GGA-PBEsol predicts that tantalum atoms randomly occupying aluminum lattice sites in Al (aluminum) (Fm-3m) (concentration of 12.0 per 100 host sites) has a typical Ta–Ta nearest-neighbor distance of 2.84 Å, a typical separation of Ta from its nearest Al neighbour of 2.77 Å and a typical Al–Al nearest-neighbor distance of 2.78 Å.
GGA-PBEsol predicts that randomly placed Ta atoms on Sc sites in Al3Sc (Pm-3m) (5.8 per 100 lattice sites, or 23% of the Sc sites) has a typical Ta–Ta nearest-neighbor distance of 4.13 Å, a typical separation of Ta from its nearest Sc neighbour of 4.00 Å, a typical separation of Ta from its nearest Al neighbour of 2.81 Å, a typical Sc–Sc nearest-neighbor distance of 4.03 Å, a typical separation of Sc from its nearest Al neighbour of 2.85 Å and a typical Al–Al nearest-neighbor distance of 2.84 Å.
GGA-PBEsol predicts that tantalum atoms randomly occupying aluminum lattice sites in NiAl (nickel monoaluminide) (Pm-3m) (6.1 per 100 lattice sites, i.e. 12% of the Al sublattice, ferromagnetic initialization) has a typical Ta–Ta nearest-neighbor distance of 3.67 Å, a typical separation of Ta from its nearest Al neighbour of 2.88 Å, a typical separation of Ta from its nearest Ni neighbour of 2.50 Å, a typical Al–Al nearest-neighbor distance of 2.85 Å, a typical separation of Al from its nearest Ni neighbour of 2.48 Å and a typical Ni–Ni nearest-neighbor distance of 2.84 Å.